Sb 4-mer on Si(111) with a complete CH3 termination of one CH3 on every top Si atom, most stable 3D or vertical isomer / r2SCAN+rVV10 / shortest Sb-Sb distance within the cluster: 2.82 Å / shortest distance to a surface H atom: 3.34 Å / net Bader charge on the cluster: 0.04 e / net Hirshfeld spin moment on the cluster: 0.0 μB / adhesion energy against the free cluster frozen in this shape (positive if bound): 0.41 eV
Sb_4 on clean AlN(10-10), most stable 3D or vertical isomer / r2SCAN+rVV10 / shortest Sb-Sb distance within the cluster: 2.82 Å / shortest distance to a surface N atom: 2.11 Å / net Bader charge on the cluster: -0.19 e / net Hirshfeld spin moment on the cluster: 0.0 μB / adhesion energy against the free cluster frozen in this shape (positive if bound): 3.79 eV
Sb_3 on graphene, most stable 3D or vertical isomer / r2SCAN+rVV10 / shortest Sb-Sb distance within the cluster: 2.70 Å / shortest distance to a surface C atom: 3.70 Å / net Bader charge on the cluster: 0.03 e / net Hirshfeld spin moment on the cluster: 1.0 μB / adhesion energy against the free cluster frozen in this shape (positive if bound): 0.36 eV
4-atom antimony nucleus on α-cristobalite SiO2(101) bearing 4.9 single (non-geminal) silanols per nm², most stable 3D or vertical isomer / r2SCAN+rVV10 / shortest Sb-Sb distance within the cluster: 2.81 Å / shortest distance to a surface H atom: 2.94 Å / net Bader charge on the cluster: 0.09 e / net Hirshfeld spin moment on the cluster: 0.0 μB / adhesion energy against the free cluster frozen in this shape (positive if bound): 0.51 eV
adsorbed antimony cluster of 2 atoms on single-layer WS2, most stable 3D or vertical isomer / r2SCAN+rVV10 / shortest Sb-Sb distance within the cluster: 2.48 Å / shortest distance to a surface S atom: 3.58 Å / net Bader charge on the cluster: 0.04 e / net Hirshfeld spin moment on the cluster: 0.0 μB / adhesion energy against the free cluster frozen in this shape (positive if bound): 0.26 eV
4-atom Sb cluster on a free-standing MoS2 monolayer with 1/16 of the top-layer S atoms removed, energetically preferred flat adsorption geometry / r2SCAN+rVV10 (remark: the flat form isn't level) / shortest Sb-Sb distance within the cluster: 2.77 Å / shortest distance to a surface S atom: 3.22 Å / net Bader charge on the cluster: 0.31 e / net Hirshfeld spin moment on the cluster: 0.0 μB / adhesion energy against the free cluster frozen in this shape (positive if bound): 0.83 eV
a 3-atom Sb cluster on bare NiSi(010), in the setting Pnma, whose b is the shortest axis, lowest form found, including any reaction with the surface / r2SCAN+rVV10 (remark: it reacts with the surface, and a lower structure may well be missing; the thin slab distorts; the surface is metastable, as it has a lower form) / shortest Sb-Sb distance within the cluster: 2.87 Å / shortest distance to a surface Si atom: 2.57 Å / net Bader charge on the cluster: 0.08 e / net Hirshfeld spin moment on the cluster: 0.0 μB / adhesion energy against the free cluster frozen in this shape (positive if bound): 8.53 eV
3-atom antimony cluster supported on bare β-Mo2N(001), energetically preferred flat adsorption geometry / PBEsol / shortest Sb-Sb distance within the cluster: 3.39 Å / shortest distance to a surface N atom: 2.35 Å / net Bader charge on the cluster: -0.43 e / net Hirshfeld spin moment on the cluster: 0.0 μB / adhesion energy against the free cluster frozen in this shape (positive if bound): 10.28 eV
antimony cluster containing 3 atoms, supported on tungsten(110), energetically preferred flat adsorption geometry / r2SCAN+rVV10 / shortest Sb-Sb distance within the cluster: 3.12 Å / shortest distance to a surface W atom: 2.69 Å / net Bader charge on the cluster: -0.70 e / net Hirshfeld spin moment on the cluster: 0.0 μB / adhesion energy against the free cluster frozen in this shape (positive if bound): 11.21 eV
antimony cluster containing 4 atoms, supported on tantalum(110), energetically preferred flat adsorption geometry / r2SCAN+rVV10 / shortest Sb-Sb distance within the cluster: 3.10 Å / shortest distance to a surface Ta atom: 2.77 Å / net Bader charge on the cluster: -2.00 e / net Hirshfeld spin moment on the cluster: 0.0 μB / adhesion energy against the free cluster frozen in this shape (positive if bound): 14.19 eV
Sb_6 on monolayer h-BN, most stable 3D or vertical isomer / r2SCAN+rVV10 / shortest Sb-Sb distance within the cluster: 2.85 Å / shortest distance to a surface N atom: 3.64 Å / net Bader charge on the cluster: 0.05 e / net Hirshfeld spin moment on the cluster: 0.0 μB / adhesion energy against the free cluster frozen in this shape (positive if bound): 0.68 eV
Sb_3 cluster on the clean m-HfO2(-111) surface, energetically preferred flat adsorption geometry / r2SCAN+rVV10 / shortest Sb-Sb distance within the cluster: 2.75 Å / shortest distance to a surface O atom: 2.06 Å / net Bader charge on the cluster: 0.12 e / net Hirshfeld spin moment on the cluster: 0.7 μB / adhesion energy against the free cluster frozen in this shape (positive if bound): 2.17 eV
Sb_6 on clean TiN(100), energetically preferred flat adsorption geometry / r2SCAN+rVV10 / shortest Sb-Sb distance within the cluster: 2.72 Å / shortest distance to a surface Ti atom: 2.91 Å / net Bader charge on the cluster: -1.37 e / net Hirshfeld spin moment on the cluster: 0.0 μB / adhesion energy against the free cluster frozen in this shape (positive if bound): 6.15 eV
antimony cluster containing 5 atoms, supported on molybdenum(110), most stable 3D or vertical isomer / r2SCAN+rVV10 / shortest Sb-Sb distance within the cluster: 2.68 Å / shortest distance to a surface Mo atom: 2.60 Å / net Bader charge on the cluster: -0.92 e / net Hirshfeld spin moment on the cluster: 0.0 μB / adhesion energy against the free cluster frozen in this shape (positive if bound): 9.56 eV
adsorbed antimony cluster of 3 atoms on single-layer WSe2, energetically preferred flat adsorption geometry / r2SCAN+rVV10 / shortest Sb-Sb distance within the cluster: 2.71 Å / shortest distance to a surface Se atom: 3.59 Å / net Bader charge on the cluster: 0.09 e / net Hirshfeld spin moment on the cluster: 0.8 μB / adhesion energy against the free cluster frozen in this shape (positive if bound): 0.61 eV